Calculated properties

r2SCAN+U predicts that Am3Fe4SrO12 in Pm has a mean Bader charge (Sr) of 1.61 e, a mean Bader charge (Fe) of 1.89 e, a mean Bader charge (Am) of 2.19 e and a mean Bader charge (O) of -1.31 e.
r2SCAN+rVV10 gives V2Pd3S8 in P-3m1 a mean Bader charge (Pd) of 0.37 e, a mean Bader charge (V) of 1.55 e and a mean Bader charge (S) of -0.53 e.